crystal & method & dopant-induced volume change ΔV [Å³] & residual energy after dopant removal [eV] & magnitude of the residual volume change after removing the dopant [Å³] \\
\hline
P for Si in the film (site 3, with 5 Ti and 2 Ge as neighbours) at a contact of amorphous Ti0.62(Si,Ge)0.38 on Si0.5Ge0.5, sample 1 & DFT (r2SCAN) & 1.66 & 0.00098 & 0.090 \\
P substituting for Si in the film (site 24, 6 Ti and 3 Si neighbors) of the amorphous Ti$_{0.50}$Si$_{0.50}$/Si contact (wide sample 7) & DFT (r2SCAN) & 1.04 & 0.0022 & 0.32 \\
a-Ti$_{0.50}$Si$_{0.50}$/Si (contact sample 5, dopant: B_Si, plane 4, site 2, NN: 4 Si) & DFT (r2SCAN) & -11.0 & 0.00083 & 0.12 \\
a-Ti$_{0.50}$Si$_{0.50}$/Si (contact sample 14, dopant: Sb_Si, plane 5, site 4, NN: 4 Si) & DFT (r2SCAN) & 7.57 & 0.00015 & 0.22 \\
C for Si in plane 1 (site 4, with 3 Ti and 3 Si as neighbours) at a contact of amorphous Ti0.50Si0.50 on Si, sample 13 & DFT (r2SCAN) & -24.4 & -0.0096 & 11 \\
Ga impurity occupying Si site 6 in layer 2 of an amorphous Ti$_{0.50}$Si$_{0.50}$ contact to Si (2 Ti and 4 Si neighbors, wide sample 3) & DFT (r2SCAN) & 5.39 & 0.0015 & 0.063 \\
P for Ge in plane 2 (site 2, with 4 Ge as neighbours) at a contact of amorphous Ti0.50Ge0.50 on Ge, sample 1 & DFT (r2SCAN) & -3.39 & 0.00041 & 0.26 \\
substitutional indium impurity at the amorphous-Ti$_{0.50}$Si$_{0.50}$-on-Si contact (sample 23, atomic plane 1, Si site 1, first shell of 1 Ti and 4 Si) & DFT (r2SCAN) & 4.24 & 0.00034 & 0.078 \\
B for Si in plane 2 (site 1, with 1 Ge and 3 Si as neighbours) at a contact of amorphous Ti0.50(Si,Ge)0.50 on Si0.5Ge0.5, sample 13 & DFT (r2SCAN) & -11.4 & 0.00046 & 0.13 \\
Al for Si in plane 2 (site 2, with 2 Ge and 2 Si as neighbours) at a contact of amorphous Ti0.50(Si,Ge)0.50 on Si0.5Ge0.5, sample 3 & DFT (r2SCAN) & -4.57 & 0.0018 & 0.69 \\
As for Si in plane 1 (site 2, with 1 Ti and 4 Si as neighbours) at a contact of amorphous Ti0.50Si0.50 on Si, wide sample 9 & DFT (r2SCAN) & -0.961 & 0.00083 & 0.027 \\
a-Ni$_{0.50}$Si$_{0.50}$/Si (contact sample 4, dopant: Sn_Si, plane 4, site 3, NN: 4 Si) & DFT (r2SCAN) & 7.19 & 0.00092 & 0.16 \\
substitutional antimony impurity at the amorphous-Co$_{0.50}$Si$_{0.50}$-on-Si contact (sample 2, atomic plane 1, Si site 1, first shell of 1 Co and 3 Si) & DFT (r2SCAN) & 11.6 & 0.0010 & 0.34 \\
sample 4 of the junction between amorphous Hf$_{0.50}$Si$_{0.50}$ and the underlying Si with one As atom in an interstice of the film (site 3, coordination shell of 1 Hf and 5 Si) & DFT (r2SCAN) & 8.78 & 0.14 & 8.3 \\
a-Co$_{0.50}$Si$_{0.50}$/Si (contact sample 3, dopant: B_Si, plane 3, site 1, NN: 4 Si) & DFT (r2SCAN) & -10.5 & -0.022 & 0.38 \\
Se substituting for Si in atomic plane 3 of the interface between amorphous Ti$_{0.33}$(Si,Ge)0.67 and Si$_{0.5}$Ge$_{0.5}$ (site 1, coordinated by 3 Ge and 1 Si, sample 4) & DFT (r2SCAN) & 5.57 & 0.0016 & 0.19 \\
S for Si in plane 3 (site 1, with 4 Si as neighbours) at a contact of amorphous Ti0.50Si0.50 on Si, wide sample 7 & DFT (r2SCAN) & -2.69 & 0.0018 & 0.26 \\
a-Pt$_{0.50}$Si$_{0.50}$/Si (contact sample 1, dopant: Se_Si, plane 2, site 1, NN: 4 Si) & DFT (r2SCAN) & 3.86 & 0.0020 & 0.10 \\
antimony in place of silicon on the film side of the interface between amorphous Ti$_{0.50}$(Si,Ge)0.50 and the underlying Si$_{0.5}$Ge$_{0.5}$ (site 3, surrounded by 7 Ti and 2 Si, sample 2) & DFT (r2SCAN) & 8.14 & 0.00094 & 0.39 \\
S for Si in plane 5 (site 3, with 1 Ge and 3 Si as neighbours) at a contact of amorphous Ti0.50(Si,Ge)0.50 on Si0.5Ge0.5, wide sample 3 & DFT (r2SCAN) & 5.82 & 9e-05 & 0.13 \\
substitutional antimony impurity at the amorphous-Mo$_{0.33}$Si$_{0.67}$-on-Si contact (sample 1, atomic plane 1, Si site 2, first shell of 2 Mo and 3 Si) & DFT (r2SCAN) & 11.1 & 0.0012 & 0.51 \\
Sb for Si in plane 1 (site 1, with 2 Pt and 2 Si as neighbours) at a contact of amorphous Pt0.50Si0.50 on Si, sample 2 & DFT (r2SCAN) & 11.5 & 0.0025 & 0.16 \\
substitutional tin impurity at the amorphous-Ti$_{0.50}$Si$_{0.50}$-on-Si contact (sample 7, atomic plane 1, Si site 1, first shell of 3 Ti and 3 Si) & DFT (r2SCAN) & 8.13 & 0.025 & 3.1 \\
a-Ni$_{0.50}$Si$_{0.50}$/Si (contact sample 4, dopant: Al_Si, plane 2, site 3, NN: 4 Si) & DFT (r2SCAN) & 0.935 & 0.0012 & 0.029 \\